{"compound": "Cu2O(100) with 5.6 bridging OH per nm² (a model of copper's native oxide), carrying the product of O-H* + MoCl5 → O-MoCl4* + HCl", "system": "reaction MoCl4* + H2 → MoHCl3* + HCl, 1.43 nm² cell, gas at 10 Pa", "method": "transition-state theory on r2SCAN+rVV10", "remark": "not checked against measurements; a lower path may exist", "log10 of the net rate per site in s⁻¹, ignoring competing reactions (150 °C)": -11.2, "log10 of the net rate per site in s⁻¹, ignoring competing reactions (250 °C)": -8.3, "log10 of the net rate per site in s⁻¹, ignoring competing reactions (350 °C)": -6.5, "log10 of the net rate per site in s⁻¹, ignoring competing reactions (450 °C)": -5.2}
{"compound": "bare (100) face of TiN", "system": "reaction [C4H10O3P]* + Ru(chd)(CO)3 → [C4H10O3P]Ru(chd)(CO)2* + CO (Ru(chd)(CO)3 = tricarbonyl(1,3-cyclohexadiene)ruthenium) at a full inhibitor layer of butylphosphonic acid (bound by BuPO3H2 → PC4H10O3* + ½ H2; 5.6 per nm²), less one molecule per cell,, 1.78 nm² cell, gas at 10 Pa", "method": "transition-state theory on r2SCAN+rVV10", "remark": "not checked against measurements; from a constrained structure, not a true saddle; the final products' energy is unknown; with estimated vibrations", "log10 of the net rate per site in s⁻¹, ignoring competing reactions (150 °C)": -48.2, "log10 of the net rate per site in s⁻¹, ignoring competing reactions (250 °C)": -39.5, "log10 of the net rate per site in s⁻¹, ignoring competing reactions (350 °C)": -33.6}
{"compound": "a-SiO2 with a surface OH coverage of 4.1 per nm²", "system": "reaction O-H* + Ru(dmpd)2 → O-Ru(dmpd)* + Hdmpd (Ru(dmpd)2 = bis(2,4-dimethylpentadienyl)ruthenium) at a full inhibitor layer of acetic acid (bound by AcOH + OH* → C2H3O2* + H2O; 3.4 per nm²), less one molecule per cell,, 1.45 nm² cell, gas at 10 Pa", "method": "transition-state theory on optB88-vdW//r2SCAN+rVV10", "remark": "not checked against measurements; a lower path may exist; a spectator ligand has slipped on or left its metal; an unconfirmed saddle; one patch of a glass that a learned potential made; the separated products may be too high; the slab has a lower form; with estimated vibrations", "log10 of the net rate per site in s⁻¹, ignoring competing reactions (150 °C)": -14.1, "log10 of the net rate per site in s⁻¹, ignoring competing reactions (250 °C)": -11.7, "log10 of the net rate per site in s⁻¹, ignoring competing reactions (350 °C)": -10.1}
{"compound": "amorphous Al2O3 with 7.2 OH per nm²", "system": "reaction O-H* + MoO2Cl2 → O-MoO2Cl* + HCl at a full inhibitor layer of methanethiol (bound by MeSH + OH* → CH3S* + H2O; 4.5 per nm²), less one molecule per cell,, 1.11 nm² cell, gas at 10 Pa", "method": "transition-state theory on r2SCAN+rVV10", "remark": "not checked against measurements; an unconfirmed saddle; one patch of a glass that a learned potential made; the separated products may be too high; the slab has a lower form; with estimated vibrations", "log10 of the net rate per site in s⁻¹, ignoring competing reactions (250 °C)": -1.7, "log10 of the net rate per site in s⁻¹, ignoring competing reactions (400 °C)": -1.8, "log10 of the net rate per site in s⁻¹, ignoring competing reactions (550 °C)": -1.8}
{"compound": "amorphous HfO2 with 6.7 OH per nm²", "system": "reaction O-H* + Hf(NMe2)4 → O-Hf(NMe2)3* + HNMe2 (Hf(NMe2)4 = tetrakis(dimethylamido)hafnium) at a full inhibitor layer of butylphosphonic acid (bound by BuPO3H2 + OH* → PC4H10O3* + H2O; 3.3 per nm²), less one molecule per cell,, 1.19 nm² cell, gas at 10 Pa", "method": "transition-state theory on ωB97M-V//r2SCAN+rVV10", "remark": "not checked against measurements; one patch of a glass that a learned potential made; other bonds change too; with estimated vibrations", "log10 of the net rate per site in s⁻¹, ignoring competing reactions (150 °C)": 4.1, "log10 of the net rate per site in s⁻¹, ignoring competing reactions (250 °C)": 3.5, "log10 of the net rate per site in s⁻¹, ignoring competing reactions (350 °C)": 2.0}
{"compound": "a-Si3N4 surface bearing 4.3 NH2 groups and 4.3 NH groups per nm²", "system": "reaction [C5H7O2]* + RuCp2 → C5H5* + [C5H7O2]Ru(C5H5) (RuCp2 = bis(cyclopentadienyl)ruthenium) at a full inhibitor layer of acetylacetone (enol) (bound by Hacac + NH2* → C5H7O2* + NH3; 3.4 per nm²), 1.16 nm² cell, gas at 10 Pa", "method": "transition-state theory on optB88-vdW//r2SCAN+rVV10", "remark": "not checked against measurements; from a constrained structure, not a true saddle; its edge-sharing tetrahedra may be unusually reactive; one patch of a glass that a learned potential made; the final products' energy is unknown; the slab has a lower form; with estimated vibrations", "log10 of the net rate per site in s⁻¹, ignoring competing reactions (150 °C)": -73.2, "log10 of the net rate per site in s⁻¹, ignoring competing reactions (250 °C)": -59.3, "log10 of the net rate per site in s⁻¹, ignoring competing reactions (350 °C)": -49.9}
{"compound": "bare W(110) surface", "system": "reaction [C5H4N]* + Hf(MeCp)2Me(OMe) → Me* + [C5H4N]Hf(MeCp)2(OMe)* (Hf(MeCp)2Me(OMe) = methoxo(methyl)bis(methylcyclopentadienyl)hafnium) at a full inhibitor layer of pyridine (bound by pyridine → C5H4N* + ½ H2; 4.7 per nm²), less one molecule per cell,, 1.48 nm² cell, gas at 10 Pa", "method": "transition-state theory on rev-vdW-DF2//r2SCAN+rVV10", "remark": "not checked against measurements; from a constrained structure, not a true saddle; the product can fall back, so it assumes a further step that takes 1 s; the top may be a constrained point on the way into the layer; with estimated vibrations", "log10 of the net rate per site in s⁻¹, ignoring competing reactions (150 °C)": -14.1, "log10 of the net rate per site in s⁻¹, ignoring competing reactions (250 °C)": -14.7, "log10 of the net rate per site in s⁻¹, ignoring competing reactions (350 °C)": -15.1}
{"compound": "bare Cu(111)", "system": "reaction AlMe3 → C3H8Al* + H* (by C-H scission; AlMe3 = trimethylaluminium) at a full inhibitor layer of acetic acid (bound by AcOH → C2H3O2* + ½ H2; 6.7 per nm²), less one molecule per cell,, 1.48 nm² cell, gas at 10 Pa", "method": "transition-state theory on optB88-vdW//r2SCAN+rVV10", "remark": "not checked against measurements; assumes that the H is carried off; the inhibitors move aside, over an unknown barrier; with estimated vibrations", "log10 of the net rate per site in s⁻¹, ignoring competing reactions (150 °C)": -6.7, "log10 of the net rate per site in s⁻¹, ignoring competing reactions (250 °C)": -5.5, "log10 of the net rate per site in s⁻¹, ignoring competing reactions (350 °C)": -4.6}
{"compound": "bare Co(0001) surface", "system": "reaction [C4H7O]* + Ru(EtCp)2 → EtCp* + [C4H7O]Ru(EtCp)* (Ru(EtCp)2 = bis(ethylcyclopentadienyl)ruthenium) at a full inhibitor layer of butanal (bound by butanal → C4H7O* + ½ H2; 6.1 per nm²), less one molecule per cell,, 1.47 nm² cell, gas at 10 Pa", "method": "transition-state theory on r2SCAN+rVV10", "remark": "not checked against measurements; a structure isn't fully relaxed; from a constrained structure, not a true saddle; the final products' energy is unknown; the reference layer relaxed to a lower form; with estimated vibrations", "log10 of the net rate per site in s⁻¹, ignoring competing reactions (150 °C)": -68.9, "log10 of the net rate per site in s⁻¹, ignoring competing reactions (250 °C)": -56.0, "log10 of the net rate per site in s⁻¹, ignoring competing reactions (350 °C)": -47.2}
{"compound": "Si0.5Ge0.5(100)-(2×1), with one H on each dimer atom", "system": "reaction Si2H6 → SiH2(SiH3)* + H* (opening one of the surface's Si-Ge bonds), 1.22 nm² cell, gas at 10 Pa", "method": "transition-state theory on HSE06-D3(BJ)//r2SCAN+rVV10", "remark": "r2SCAN+rVV10 missed its lab check on sticking probabilities; one random arrangement of the alloy; with estimated vibrations", "log10 of the net rate per site in s⁻¹, ignoring competing reactions (150 °C)": -17.5, "log10 of the net rate per site in s⁻¹, ignoring competing reactions (250 °C)": -13.9, "log10 of the net rate per site in s⁻¹, ignoring competing reactions (350 °C)": -11.4, "log10 of the net rate per site in s⁻¹, ignoring competing reactions (450 °C)": -9.6}
{"compound": "bare Ru(0001)", "system": "reaction Ti(NMe2)4 → C8H23N4Ti* + H* (by C-H scission; Ti(NMe2)4 = tetrakis(dimethylamido)titanium) at a full inhibitor layer of (dimethylamino)trimethylsilane (bound by SiMe3(NMe2) → SiC5H14N* + ½ H2; 1.9 per nm²), 1.57 nm² cell, gas at 10 Pa", "method": "transition-state theory on r2SCAN+rVV10", "remark": "not checked against measurements; assumes that the H is carried off; the inhibitors move aside, over an unknown barrier; with estimated vibrations", "log10 of the net rate per site in s⁻¹, ignoring competing reactions (150 °C)": -12.1, "log10 of the net rate per site in s⁻¹, ignoring competing reactions (250 °C)": -11.1, "log10 of the net rate per site in s⁻¹, ignoring competing reactions (350 °C)": -10.4}
{"compound": "bare Mo(110) surface", "system": "reaction MoO2Cl2 → MoO2Cl2* (between the inhibitors) at a full inhibitor layer of ethanethiol (bound by EtSH → C2H5S* + ½ H2; 5.9 per nm²), less one molecule per cell,, 1.54 nm² cell, gas at 10 Pa", "method": "transition-state theory on rev-vdW-DF2//r2SCAN+rVV10", "remark": "not checked against measurements; from a constrained structure, not a true saddle; the adsorbed precursor is ionized, so this holds only at about one per cell; the top may be a constrained point on the way into the layer; with estimated vibrations", "log10 of the net rate per site in s⁻¹, ignoring competing reactions (250 °C)": 4.2, "log10 of the net rate per site in s⁻¹, ignoring competing reactions (400 °C)": 4.0, "log10 of the net rate per site in s⁻¹, ignoring competing reactions (550 °C)": 3.5}